Q: What does r2SCAN+SOC give for a Pd2AgSn(110) slab (No. 225) (6.8 Å slab)?
A: The surface energy γ is 1.1 J m-2.

Task: estimate the MACE-MPA-0 (machine-learned potential) result for a Ti6VRh5(010) slab (No. 65) (12.9 Å slab).
Answer: surface energy γ 1.9 J m-2

Task: estimate the PBEsol result for a Ga3PAs2(110) slab (No. 36) (11.6 Å slab).
Answer: surface energy γ 0.7 J m-2

Task: estimate the PBEsol result for a VFe2Pt2(110) slab (No. 12) (9.5 Å slab) (remark: doubtful).
Answer: surface energy γ 2.9 J m-2

Q: What does PBEsol give for an ordered In0.6Ga0.2Al0.2Sb(100) slab (No. 44) (9.0 Å slab)?
A: The surface energy γ is 0.5 J m-2.

Q: What does r²SCAN give for the (001) surface of Ti2Ta2C3 (C2/m) (10.4 Å film)?
A: The surface energy γ is 2.4 J m-2.

Task: estimate the HSE06 result for the (101) surface of Ba5Sr4Mg (P4/mmm) (8.6 Å film) (remark: doubtful: it includes the strain energy of another functional's geometry).
Answer: surface energy γ 0.4 J m-2

Task: estimate the r²SCAN result for a CaMg4Pd2(001) slab (No. 136) (4.4 Å slab).
Answer: surface energy γ 0.9 J m-2

Task: estimate the HISS result for an IrCo(001) slab (No. 141) (5.6 Å slab) (remark: doubtful: it includes the strain energy of another functional's geometry).
Answer: surface energy γ 2.3 J m-2

Q: What does WC give for a CaLa2Pd2(101) slab (No. 127) (12.7 Å slab) (remark: doubtful: it includes the strain energy of another functional's geometry)?
A: The surface energy γ is 1.2 J m-2.

Task: estimate the PET-MAD-S 1.6 (machine-learned potential) result for a CaTaN2(10-10) slab (No. 166) (9.1 Å slab).
Answer: surface energy γ 2.2 J m-2

Task: estimate the optB88-vdW result for a Ba2SrZn2Ga2(11-20) slab (No. 166) (9.0 Å slab) (remark: doubtful: it includes the strain energy of another functional's geometry).
Answer: surface energy γ 0.6 J m-2

Q: What does r²SCAN give for a HfRhAs(10-10) slab (No. 189) (5.7 Å slab)?
A: The surface energy γ is 1.9 J m-2.

Q: What does r²SCAN give for an InSbO3(11-20) slab (No. 160) (11.9 Å slab) (remark: doubtful: it includes the strain energy of another functional's geometry)?
A: The surface energy γ is 1.0 J m-2.

Q: What does PET-OMat-S (machine-learned potential) give for an ordered Cd0.2Zn0.8Se0.2Te0.8(100) slab (No. 44) (8.6 Å slab)?
A: The surface energy γ is 0.2 J m-2.

Q: What does WC give for a Ga4BNP4(010) slab (No. 8) (3.6 Å slab) (remark: doubtful: it includes the strain energy of another functional's geometry)?
A: The surface energy γ is 0.6 J m-2.

Q: What does PBEsol give for the (110) surface of Cu2SiO3 (Cmc21) (14.0 Å film)?
A: The surface energy γ is 0.6 J m-2.

Q: What does PBEsol give for an ordered Hg0.2Zn0.8S0.6Te0.4(010) slab (No. 8) (4.1 Å slab)?
A: The surface energy γ is 0.2 J m-2.

Task: estimate the PBEsol result for the (11-20) surface of LaYSeS (R3m) (16.1 Å film).
Answer: surface energy γ 1.1 J m-2

Q: What does r2SCAN+rVV10 give for an ordered HgS0.5Se0.5(110) slab (No. 122) (6.4 Å slab)?
A: The surface energy γ is 0.4 J m-2.

Q: What does r²SCAN give for a NiAl5(11-20) slab (No. 164) (8.4 Å slab)?
A: The surface energy γ is 1.3 J m-2.

Task: estimate the r2SCAN+D4 result for an Ag2InBS4(100) slab (No. 82) (8.3 Å slab).
Answer: surface energy γ 0.8 J m-2

Task: estimate the PET-OMat-S (machine-learned potential) result for a MoGeSi(100) slab (No. 129) (3.4 Å slab).
Answer: surface energy γ 1.8 J m-2

Task: estimate the LDA result for a Zr6C5(110) slab (No. 12) (4.7 Å slab) (remark: doubtful: it includes the strain energy of another functional's geometry).
Answer: surface energy γ 2.9 J m-2